Simulation summary

HSE predicts that Pt on Si's site in diamond cubic Si (Fd-3m) (charge +1, spin 1/2, about C3v symmetry, nucleus: Pt with 4 Si at 2.36 to 2.37 Å, part of the defect, 2.37 Å from the atom with the most spin) has a local spin population from Voronoi analysis of 0.201 electrons, a net s-electron spin within the atom's projector augmented-wave sphere of -0.001 electrons, a p-orbital spin population in the atom's PAW sphere of 0.028 electrons and a d-orbital spin population in the atom's PAW sphere of 0.046 electrons. r2SCAN on HSE06 geometries gives the As-vacancy pair (AsSi–VC) in 4H-SiC (P6₃mc, #186) (4H polytype, charge +2, spin 1/2, on the hexagonal site of C and the hexagonal site of Si, about C3v symmetry, nucleus: Si with 4 C at 1.88 to 1.91 Å, 6.16 Å from the atom with the most spin, mean of 3 alike) a local spin population from Voronoi analysis of 0.008 electrons. r2SCAN on HSE06 geometries gives C on the O site (CO) in quartz (SiO₂) (P3₂21, #154) (charge +1, spin 1/2, about C1 symmetry, nucleus: Si with 4 O at 1.59 to 1.67 Å, 2.84 Å from the atom with the most spin) (remark: this charge is never the stable one) a local spin population from Voronoi analysis of 0.008 electrons. HSE predicts that Si on Hf's site in HfO2 (Pca21) (charge -1, spin 1/2, about C1 symmetry, nucleus: Hf with 7 O at 2.10 to 2.25 Å, 3.28 Å from the atom with the most spin) (remark: the electron may be partly the host's own) has a local spin population from Voronoi analysis of 0.007 electrons and a d-orbital spin population in the atom's PAW sphere of 0.007 electrons.